Simulation summary

Within DFT (r2SCAN), B on Ga's site next to interstitial Li in wurtzite GaN (space group P63mc) (charge +1, Cs symmetry, atom: the defect's Li, with 5 N, 1 B and 5 Ga as neighbours) is found to have a largest eigenvalue of the on-site force-constant matrix (all other atoms held fixed) of 10.5 eV/Å², a self-force constant along the middle principal axis with the rest of the lattice frozen of 7.90 eV/Å² and a self-force constant along the softest principal axis with the rest of the lattice frozen of 4.85 eV/Å².
Within r2SCAN+rVV10, the band of the bend of CH bonded to two C and Hf (the 6th highest in wavenumber of 6 such; 6 modes per cell) at the reacting site before the step O-Hf(C5H5)2Cl* + H2O → O-Hf(C5H5)2(OH)* + HCl (earlier: HfCp2Cl2 binds at O-H and loses Cl as HCl) on α-cristobalite SiO₂(101) surface with 4.9 single silanol groups per nm² (computational cell 1.6 nm² in area) (remark: such values missed their lab check in r2SCAN+rVV10) is found to have a lowest harmonic normal-mode frequency within the band of 815 1/cm and a position of the band's highest-lying mode in the harmonic approximation of 865 1/cm.
Within HISS, an O vacancy with 2 N in place of 2 O beside it near the interface of amorphous SiO2 on amorphous InGaZnO4 (0.7 Å into the amorphous InGaZnO4 from interface 2) (remark: one site in one model; its depth differs with its charge; the same calculation in HSE06 missed its lab check) is found to have an ε(+3/+2) − E_VBM, a-InGaZnO₄ of 0.46 eV, an ε(+2/+1) − E_VBM, a-InGaZnO₄ of 1.49 eV and an ε(+1/0) − E_VBM, a-InGaZnO₄ of 3.39 eV.
Within r2SCAN+rVV10//rev-vdW-DF2, HBr* dissociation to Br* + H* on Br-precovered (7.2 nm⁻²) Al-terminated Al₃Ta(110) (slab area 1.4 × 10⁻¹⁴ cm² per cell) (remark: the same calculation in rev-vdW-DF2 missed its lab check on clean surfaces' barriers; the surface itself rearranges; the layer has a lower arrangement that the search missed; may include a further rebuilding of the surface; the saddle is mainly another motion than the bond's breaking) is found to have a transition-state energy relative to the adsorbed reactant of 0.29 eV.
SiBrN(CH3)2 adsorbed on Si-terminated HfSi(210) (axes b < c < a) was studied in r2SCAN+rVV10//rev-vdW-DF2 (remark: the same calculation in rev-vdW-DF2 missed its lab check), where its formation energy relative to CH₄(g), NH₃(g), SiH₄(g), HBr(g) and H₂(g) equals -0.70 eV.
Within hybrid DFT (HSE06), Ta_{Hf} in hafnium oxide (space group Pca2₁, No. 29) (charge -1, spin 1, about C1 symmetry, nucleus: O with 2 Hf at 2.01 to 2.07 Å and 1 Ta at 2.18 Å, 2.18 Å from the atom with the most spin) (remark: the electron may be partly the host's own) is found to have a Fermi contact hyperfine coupling a_iso of ¹⁷O of 0.94 MHz, a uniaxial hyperfine constant b of the oxygen-17 nucleus (A∥ = a + 2b) of 1.44 MHz, a ¹⁷O quadrupole coupling constant of 1.94 MHz, a ηQ of 0.36, an integrated spin magnetization in the atom's Voronoi volume of 0.070 electrons and a p contribution to the site's PAW-sphere spin magnetisation of 0.006 electrons.
Within r2SCAN + harmonic transition-state theory, Si dangling bond with two Si and one O back bonds near the Si(001)/HfO₂ interface (0.4 Å into the Si from interface 1, the upper (001) face of Si against HfO2, total charge -1, reaction: Si-H → H in one of that atom's back bonds) (remark: one path at one site in one model; a carrier stays in the bands, so the reacting atoms have another charge; only H's modes are counted; no tunnelling; the same calculation in HSE06 missed its lab check) is found to have a kf,H/kf,D at 125 °C of 1.9 and a kf,H/kf,D at 400 °C of 1.6.
Within hybrid DFT (HSE06), Ga on As's site in zinc-blende GaAs (space group F-43m) (in its lowest form at each charge) is found to have a defect relaxation volume in charge state -2 at EF = E_VBM of 6.9 Å^3, a relaxation volume for q = -2, EF at the CBM of -30.6 Å^3, a ∂E^f/∂ε_biax, (001) plane, tensile ε > 0, q = -2, EF = VBM of -36 meV/% and a dE_f/dε (uniaxial stress ∥ [110], tensile ε > 0, q = -2, EF = E_VBM) of -18 meV/%.
The band of the symmetric N-C stretch of CH2 bonded to C and N (mixed with the N-Si stretch of SiH2 bonded to N and O; rock of CH3 bonded to C; the lower in wavenumber of 2 such; one mode per cell) at the reacting site before the step O-SiH2(NEt2)* + H2O → O-SiH2(OH)* + HNEt2 (earlier: SiH2(NEt2)2 binds at O-H and loses NEt2 as HNEt2) on InGaZnO₄ (amorphous, surface OH: 6.9 nm⁻²) (computational cell 1.2 nm² in area) was studied in DFT (PBEsol) (remark: not checked against measurements; one small patch, and a learned potential made the glass), where its IR band intensity per simulation cell (electric field along the surface normal) equals 0.0 km/mol.
A surface Si atom (bonded to 2 Si and Ge, and to F of the adsorbate; 3.0 Å below the adsorbate-free surface's top heavy atom) beside reacted SF6 (split into F4S (with no bond to the surface) and 2 × F (on Si)) on Si₀.₅Ge₀.₅(100) passivated with OH on the Si end and H on the Ge end of every dimer, switching sides from one dimer to the next in the row (adsorbate coverage of 0.82 per nm²) was studied in PBEsol ΔSCF on r2SCAN+rVV10 geometries (remark: its lab check passed, but had no case like this; one random arrangement of the alloy; other products may be lower), where its Si 2p3/2 core-level binding energy (CLBE, from the surface's pre-adsorption vacuum level, aligned to one measured peak) equals 104.78 eV and its Si 2p3/2 binding energy shift relative to the substrate peak equals 1.02 eV.
lanthanum and vanadium co-doped HfO₂, monoclinic P21/c polymorph, 9.38% and 9.38% of cation sites respectively (fully relaxed Hf₂₆La₃V₃O₆₄ supercell, one special quasi-random structure) was studied in r2SCAN+rVV10, where its direction-averaged clamped-strain static permittivity equals 23.7, its smallest eigenvalue of the static εr tensor at zero strain change equals 18.8, its intermediate principal component of the static permittivity tensor (clamped) equals 25.1 and its highest principal static k value at fixed strain equals 27.2.
Si–H oxidation in Si(SiH₃)₂(OH)–H (Si cluster model) by H₂SO₅(aq) (multi-step oxidation pathway, 3 extra explicit waters, 1 mol L⁻¹ pre-associated etchant) was studied in ωB97M-V/SMD//B3LYP-D4 (remark: this method missed its lab check), where its electronic complexation energy (reactant complex minus separated reactants) equals -41.7 kJ/mol, its electronic energy of the first transition structure (Si–O formation accompanied by 2 H transfers) measured from the reactants at infinite separation equals 15.9 kJ/mol, its ΔEel(separated reactants → intermediate adduct) equals -8.7 kJ/mol, its electronic energy of the second transition state relative to the separated reactants (H-O forms, Si-H breaks, O-O breaks and 2 H transfers) equals 70.4 kJ/mol and its ΔE_elec of the product complex vs. separated reactants equals -488.9 kJ/mol.
Pt_{Hf} in HZO (space group Pc, No. 7) (polar orthorhombic phase, Hf and Zr in alternate (001) planes, charge -1, spin 1/2, about C1 symmetry, nucleus: Hf with 7 O at 2.06 to 2.25 Å, 3.57 Å from the atom with the most spin) was studied in PBEsol on HSE06 geometries (remark: hardly checked against measurements for such a metal; the isotropic part lacks core polarization), where its isotropic hyperfine coupling constant of ¹⁷⁷Hf equals -1.69 MHz and its ¹⁷⁷Hf anisotropic hyperfine parameter b (A∥ = a + 2b) equals 0.40 MHz.
The etch reaction 1/2 Ga2O3(s) + 3 HCl(g) + 2 NMe3(g) → GaCl3(NMe3)2(g) + 1.5 H2O(g) of Ga₂O₃(s) (space group C2/m) was studied in ωB97M-V//r2SCAN+rVV10 (remark: only r2SCAN+rVV10 has a lab check's verdict), where its overall reaction energy per removed atom equals -2.39 eV.
Within LAK on r2SCAN geometries, an O atom (bonded to 1 Ga and 2 Zn; 3.33 Å from the defect) at an O vacancy holding one H (charge -1; as H on metal; the missing O was bonded to 4 Zn; nearest metals Zn at 1.8 Å, Zn at 1.8 Å, Zn at 2.0 Å, Zn at 2.2 Å and Ga at 3.1 Å) in Ga-Zn-O in the amorphous phase (Ga:Zn at. ratio 1:2) (remark: such values missed their lab check; a learned potential made the glass; it may ionize in a larger cell; metals trap two of the electrons, and in HSE06 such forms are almost never as stable as charge +1) is found to have a nuclear quadrupole coupling constant C_Q of ¹⁷O of 2.84 MHz.
Ti(CH₃)Cl₃(ads) → TiCl₃(ads) + CH₃(ads) on mixed-terminated (Si/Ti) Ti₅Si₃(0001) was studied in harmonic transition-state theory on rev-vdW-DF2 (remark: this method missed its lab check on barriers; the program warned about an electronic state; a stray imaginary mode, so a lower structure may lie near; it probably has a faster way to split), where its log10 of the rate constant of the forward reaction in s⁻¹ at 200 °C equals 11.5, its log10 of the rate constant of the forward reaction in s⁻¹ at 300 °C equals 11.8, its log10 of the rate constant of the forward reaction in s⁻¹ at 400 °C equals 12.0 and its log10 of the reverse rate constant in s⁻¹ at 300 °C, per site at unit coverages equals -5.4.
A hydroxyl's O at an O vacancy holding two H (charge +2) in amorphous In-Ga-Zn oxide (In:Ga:Zn = 1:3:2) was studied in DFT (r2SCAN) (remark: such values missed their lab check; a learned potential made the glass; some sites include a lasting rearrangement of the glass), where its absolute value of C_Q(¹⁷O), averaged over 8 sites equals 6.33 MHz, its lower end of the range of ¹⁷O C_Q magnitudes across 8 sites equals 3.51 MHz, its largest absolute ¹⁷O NQCC (C_Q) of 8 oxygen sites equals 7.78 MHz and its spread (1 s.d.) in the absolute value of the nuclear quadrupole coupling constant C_Q of ¹⁷O among 8 sites equals 1.31 MHz.
Within DFT (r2SCAN), an O atom (bonded to 4 In; 3.89 Å from the defect) at an O vacancy holding one H (charge +1; as H on metal; the missing O was bonded to 4 In; nearest metals In at 2.1 Å, In at 2.2 Å, In at 2.4 Å, In at 2.8 Å and Zn at 3.7 Å) in In-Zn-O in the amorphous phase (In:Zn at. ratio 2:1) (remark: not checked against measurements; a learned potential made the glass; the structure isn't a minimum in HSE06; without the cell's charged background, about 0.2 eV higher per unit of positive charge; with the core hole its sign may differ) is found to have an initial-state oxygen 1s core-electron binding energy minus its mean value in the film without defects of -0.13 eV and an initial-state O 1s core-level binding energy shift relative to the same atom in the defect-free structure of 0.11 eV.
A vanadium substitutional on hafnium in hafnium silicate (space group I4₁/amd, No. 141) (total magnetic moment 2 μB for q = -1 and 3 μB for q = -2) was studied in HSE06 + one-dimensional multiphonon theory (remark: from an extrapolated curve; the repulsion is overstated; such values missed their lab check badly, and real capture can be far faster), where its σn (direct multiphonon, 300 K, q = -1) equals 2.5e-21 cm², its σn (direct multiphonon, 150 K, q = -1) equals 9e-23 cm², its σn (direct multiphonon, 450 K, q = -1) equals 1.5e-20 cm², its electron capture coefficient Cn at room temperature by direct multiphonon capture, initial charge state -1 equals 1.2e-14 cm³/s and its thermal activation energy of σn near 300 K, electron capture at q = -1 equals 0.12 eV.
niobium on hafnium's site in a stack of monoclinic HfO₂(010) sandwiched between Mo(110) electrodes (mixed Mo/O site (1 Mo, 5 O), 2.4 Å from the electrode's outermost plane at interface 1, 9.4×10¹³ cm⁻²) was studied in DFT (r2SCAN) (remark: one site in one model; includes another atom's leaving its site), where its defect-induced gain in Bader electrons of the electrode equals -0.46, its distance from the Nb atom to its nearest bonded neighbour, O equals 2.000 Å and its net atomic charge of Nb from Bader analysis equals 1.66 e.
Within ωB97M-V/SMD//B3LYP-D4, aqueous Zr-O scission with OH⁻ as the etching species (Zr(OH)₃-OZr(OH)₃ cluster for ZrO₂) (with 6 extra water molecules treated explicitly, 1 mol L⁻¹ etchant, via hydrolysis) (remark: this method missed its lab check; includes the metal's uptake of water; the metal may hold too few waters; forms with a further bridge, which can be much lower, were left out) is found to have an electronic complexation energy (reactant complex minus separated reactants) of -221.5 kJ/mol, a ΔE_elec(TS, Zr–O cleavage) vs. separated reactants of -161.5 kJ/mol and a ΔE_elec of the product complex vs. separated reactants of -183.0 kJ/mol.
Within r2SCAN with a full core hole, an O atom (neighbours In at 2.07 Å (which has 5 O), In at 2.08 Å (5 O), In at 2.09 Å (5 O)) in a-In–Ga–Zn–O with cation ratio In:Ga:Zn = 2:1:2 (no defects, quench #5, broadening = 1 eV, energy calibrated to expt. ZnO peak) (remark: not checked against measurements; a learned potential made the glass) is found to have an O K-edge absorption cross section at the 1st of 3 peaks of 1.01 Mb, a peak absorption cross section at the oxygen K edge (2nd peak out of 3) of 0.73 Mb and an O K-edge absorption cross section at the 3rd of 3 peaks of 0.54 Mb.
Within RPBE, grain boundary diffusion of S along the Σ5 (310)[001] symmetric tilt grain boundary in fcc Ir (remark: the same calculation in r2SCAN missed its lab check) is found to have a barrier to sulfur migration by an interstitial or interstitialcy mechanism along [001] of 1.23 eV and a barrier to sulfur migration by an interstitial or interstitialcy mechanism along [13̄0] of 1.20 eV.
Within DFT (r2SCAN), an O atom (bonded to 1 In and 2 Ga; 3.95 Å from the defect) at an O vacancy with one H 2.2 Å away (charge -1; as H on metal; the missing O was bonded to 4 In; the metals nearest to the vacant site are In at 1.8 Å, In at 2.0 Å, In at 2.4 Å, In at 2.6 Å and In at 3.7 Å) in amorphous In-Ga-Zn oxide (In:Ga:Zn = 3:1:1) (remark: not checked against measurements; a learned potential made the glass; it may ionize in a larger cell; metals trap two of the electrons, and in HSE06 such forms are almost never as stable as charge +1; without the cell's charged background, about 0.2 eV higher per unit of positive charge; with the core hole its sign may differ) is found to have an initial-state oxygen 1s core-electron binding energy minus its mean value in the film without defects of -0.05 eV and an initial-state O 1s core-level binding energy shift relative to the same atom in the defect-free structure of -0.08 eV.